Computed values

clean Ru(0001), band of the C-H stretch of CH bonded to two C and Ru (the lower in wavenumber of 2 such; 4 modes per cell) at the reacting site after the step RuCp2 → Ru(C5H5)* + C5H5*, computational cell 1.0 nm² in area | r2SCAN+rVV10 (remark: such values missed their lab check in r2SCAN+rVV10; the product may have lower forms) | lowest harmonic frequency in the band: 3140 1/cm | harmonic wavenumber of the highest mode in the band: 3165 1/cm
low-cristobalite SiO₂(101) (single-silanol coverage: 4.9 nm⁻²), band of the Si-O stretch of OH bonded to Si (mixed with the motion of the slab's own bonds; bend of OH bonded to Si; the higher in wavenumber of 2 such; 4 modes per cell) at the reacting site after the step O-H* + MoCl5 → O-MoCl4* + HCl, computational cell 1.6 nm² in area | r2SCAN+rVV10 (remark: such values missed their lab check in r2SCAN+rVV10; the product may have lower forms) | lowest harmonic frequency in the band: 965 1/cm | harmonic wavenumber of the highest mode in the band: 990 1/cm